When Sc7BiP5 (Cmcm) is calculated with r²SCAN, the resistivity times mean free path along worst axis is 130 ×10⁻¹⁶ Ω m².
When Nb2Pd3 (I4/mmm) is calculated with r²SCAN, the resistivity times mean free path along worst axis is 15.3 ×10⁻¹⁶ Ω m².
We ran r²SCAN on V7Cr (I4/mmm) and found that its resistivity times mean free path along worst axis is 7.10 ×10⁻¹⁶ Ω m².
We ran r2SCAN+rVV10 on Sr2Bi3 (Immm) and found that its resistivity times mean free path along worst axis is 145 ×10⁻¹⁶ Ω m².
When DyCuIn (P-62m) is calculated with r²SCAN, the resistivity times mean free path along worst axis is 40.2 ×10⁻¹⁶ Ω m².
When VCr5Mn6 (Cmmm) is calculated with r²SCAN, the resistivity times mean free path along worst axis is 12.8 ×10⁻¹⁶ Ω m² and the spin polarisation of current is 77 %.
When MgTa2B6 (P6/mmm) is calculated with r²SCAN, the resistivity times mean free path along worst axis is 23.7 ×10⁻¹⁶ Ω m².
When Sm5Ir2 (C2/c) is calculated with r²SCAN, the resistivity times mean free path along worst axis is 30.5 ×10⁻¹⁶ Ω m².
We ran r²SCAN on VW2Mo2 (R-3m) and found that its resistivity times mean free path along worst axis is 8.86 ×10⁻¹⁶ Ω m².
When Sc2IrPtIn4 (Amm2) is calculated with r²SCAN, the resistivity times mean free path along worst axis is 21.1 ×10⁻¹⁶ Ω m².
When Sc4Ir3Pd (P4/mmm) is calculated with r²SCAN, the resistivity times mean free path along worst axis is 31.6 ×10⁻¹⁶ Ω m².
When Mg4PdAl (I422) is calculated with r²SCAN, the resistivity times mean free path along worst axis is 16.0 ×10⁻¹⁶ Ω m².